Computed values

Q: What does PBEsol give for a (100) slab of Al<sub>4</sub>N<sub>5</sub>Y (C2/m, no. 12) (t<sub>film</sub> = 17.4 Å) (remark: doubtful: the gap is so narrow that the bands may be crossed or inverted)?
A: The calculated smallest direct gap is 0.514 eV.

Task: estimate the PBEsol result for Cd<sub>3</sub>Na<sub>2</sub>Se<sub>4</sub> (P-43m, no. 215).
Answer: formation energy -0.7 eV per atom

Task: estimate the PBE+D3(BJ) result for a sheet of SnPtS4 (P2/m) (1 layer).
Answer: formation energy -0.4 eV per atom

Task: estimate the vdW-DF-cx result for a neutral Si-on-Ge antisite (site 2 of 2) in Ge3Si (C2/m) (under +0.8% of biaxial strain in the (100) plane ({111} on the underlying cubic axes), 32-atom cell, Si-rich) (remark: doubtful: it includes the strain energy of another functional's geometry).
Answer: formation energy 0.1 eV

Task: estimate the revPBE+U result for MgNiO2 (R-3m).
Answer: largest spin moment on one atom 1.787 μB

Q: What does LDA give for Cs<sub>2</sub>F<sub>6</sub>Zr (P-3m1, no. 164)?
A: The lattice constant a is 6.187 Å, the lattice constant c is 4.767 Å, the density is 4.949 g/cm³, the mean distance to the nearest neighbour is 2.204 Å and the shortest distance between two atoms is 1.988 Å.
As measured, it has a = 6.41, c = 5.01 Å (K2GeF6 type).

Q: What does PBE give for a (110) slab of Al<sub>2</sub>Ru (I4/mmm, no. 139) (t<sub>film</sub> = 8.8 Å) (remark: doubtful: it includes the strain energy of another functional's geometry)?
A: The surface energy is 1.7 J/m².

Task: estimate the LDA result for a (010) film of MgZn2O3 (about 15 Å thick ({110} on the underlying cubic axes), with Cd for the outermost Zn).
Answer: ionization energy 5.8 eV

Task: estimate the PBEsol result for a neutral N-on-As antisite (next to 4 In) in In2GaNAs2 (P3m1) (24-atom cell) (remark: doubtful).
Answer: density of states within about 0.4 eV of the Fermi level 0.109 states/eV per atom

Task: estimate the PBE result for a neutral Se vacancy (site 4 of 5) in Hf3SSe5 (P3m1) (36-atom cell) (remark: doubtful: the moment doesn't fit the electron count, so bands are partly filled on this k-mesh).
Answer: net spin moment of the cell 1.747 μB and largest spin moment on one atom 0.524 μB

Task: estimate the PBE+D3(BJ) result for AlGa<sub>3</sub>In<sub>2</sub>N<sub>6</sub> (P31m, no. 157).
Answer: volume 13 Å³ per atom

Q: What does PBEsol give for a (11-20) slab of ordered ZnS<sub>0.5</sub>Se<sub>0.5</sub> (P3m1, no. 156) (t<sub>film</sub> = 7.8 Å)?
A: The calculated smallest direct gap is 2.421 eV.

Q: What does PBEsol+D3(BJ) give for a (10-11) slab of Ge<sub>2</sub>Sn (P-3m1, no. 164) (H-terminated 3.4 Å slab)?
A: The electron affinity is 4.1 eV.

Q: What does PBEsol give for the point defect Mg<sub>Al</sub> in wurtzite AlN (1 in every 18 substituted)?
A: The calculated widest gap near the Fermi level is 3.880 eV and the calculated gap between filled and empty levels is 0.000 eV.
In the lab, undoped AlN (wurtzite, P63mc) shows a band gap of 6.2 eV (298 K).

Q: What does LDA give for the point defect Sb<sub>Ge</sub> (next to 4 Ge) in ordered Sn<sub>0.25</sub>Ge<sub>0.75</sub> (R3m, no. 160) (+0.5% biaxial strain in the (0001) plane (cubic {111}), 1 in 21 substituted)?
A: The substitution energy is 0.5 eV.

Task: estimate the PBE result for the point defect V<sub>Al</sub><sup>0</sup> (next to 1 As and 3 P) in ordered AlP<sub>0.5</sub>As<sub>0.5</sub> (R3m, no. 160) (pure-element reservoirs, 28-atom supercell).
Answer: formation energy 4.8 eV

Task: estimate the PBEsol result for the point defect V<sub>O</sub><sup>0</sup> (site 2 of 4) in NbO<sub>8</sub>Ti<sub>3</sub> (P2/m, no. 10) (pure-element reservoirs, 24-atom supercell).
Answer: formation energy 5.3 eV

Task: estimate the MS2 result for a free-standing 2D crystal of Sb<sub>2</sub>SeTe<sub>2</sub> (remark: doubtful).
Answer: ionization energy 5.1 eV

Task: estimate the PBEsol result for a (001) slab of PbS<sub>4</sub>W (I4<sub>1</sub>/a, no. 88) (t<sub>film</sub> = 3.9 Å).
Answer: mean distance to the nearest neighbour 2.314 Å, distance between the film's outermost nuclei 2.582 Å and shortest distance between two atoms 2.201 Å

Q: What does PBEsol give for a (001) slab of Pt2Mo-type Ni<sub>2</sub>V (Immm, no. 71) (t<sub>film</sub> = 18.8 Å)?
A: The density of states within about 0.2 eV of the Fermi level is 1.041 states/eV per atom.

Task: estimate the PBEsol result for a (100) slab of S<sub>2</sub>TaTi (Imm2, no. 44) (t<sub>film</sub> = 8.2 Å).
Answer: density of states within about 0.2 eV of the Fermi level 0.811 states/eV per atom

Task: estimate the r2SCAN result for AuIn<sub>2</sub>Sn<sub>2</sub> (C2, no. 5).
Answer: density of states within about 0.4 eV of the Fermi level 0.380 states/eV per atom

Task: estimate the PBE result for the point defect Ba<sub>La</sub> in ordered LaGa<sub>0.5</sub>Al<sub>0.5</sub>O<sub>3</sub> (R-3, no. 148) (1 in every 6 substituted).
Answer: lattice constant a 5.530 Å, lattice constant c 13.41 Å, mean distance from the doped site to its 3 nearest neighbours 2.663 Å and change in volume per atom 1.512 %

Q: What does HSE06@PBE give for MoSeTe (P-3m1, no. 164)?
A: The calculated widest gap near the Fermi level is 0.811 eV and the calculated gap between filled and empty levels is 0.811 eV.